Within DFT-r2SCAN, MnInO3 (Cc) is found to have a magnetization M of 0.80 μB/atom.

Within r2SCAN+rVV10, PtGaTaTe5 (P21/m) is found to have a magnetization M of 0.00 μB/atom.

Co3Si4O10F2 (P-1) was studied in r2SCAN+U+rVV10, where its computed band gap equals 3.49 eV.

Within DFT-r2SCAN, InAlSi2S6 (I4/mcm) is found to have a bulk elastic modulus of 18 GPa.

Sc4CoRu7Sb4 (P-43m) was studied in DFT-r2SCAN, where its mass density equals 9.37 g/cm³, its energy relative to competing phases equals 37 meV atom⁻¹, its cohesive energy equals 5.30 eV per atom and its total density of states (TDOS) at EF equals 0.14 per eV per atom.

SrTi3Ag5 (P21/m) was studied in DFT-r2SCAN, where its largest atom-resolved magnetic moment equals 0.93 μB, its μ_0M_s equals 0.00 T, its abs(P(EF)) equals 0.00 % and its ferromagnetic stabilization energy relative to the lowest competing magnetic order equals -19 meV per magnetic atom.

Within DFT-HSE06, Y5Mo2O12 (C2/m) is found to have a computed band gap of 1.27 eV.

Within r2SCAN, by a search for non-collinear orders, Ca4Ru3SbO14 (R-3m) is found to have a net magnetic moment (non-collinear calculation) of 0.00 μB per formula unit.

Within DFT-r2SCAN, the (061) surface of ScNi4P2 (Cmmm) (no spin) is found to have a surface energy of 1.57 J/m².

Within DFT-HSE06, ordered In0.375Al0.625As (P-4) is found to have a magnetization M of 0.00 μB/atom.

Mg2NbN3 (Cmcm) was studied in DD-r2SCANH with spin-orbit coupling, where its computed band gap equals 1.25 eV.

Within DFT-HSE06, ordered Ge0.5Si0.5H (P-3m1) is found to have a computed band gap of 2.22 eV.

Within r2SCAN+U, Cs23Ba3GdNi4F48 (P1) is found to have a mass density of 4.41 g/cm³ and an energy relative to competing phases of 39 meV atom⁻¹.

Cu2PtRuO5 (Pm) was studied in DFT-r2SCAN, where its formation enthalpy equals -0.80 eV per atom.

NiGa (P6/mmm) was studied in DFT-r2SCAN, where its mass density equals 7.69 g/cm³, its cohesive energy equals 4.15 eV per atom and its total density of states (TDOS) at EF equals 0.365 per eV per atom.

CaY2S4 (Cmmm) was studied in r2SCAN+rVV10, where its magnetization M equals 0.00 μB/atom.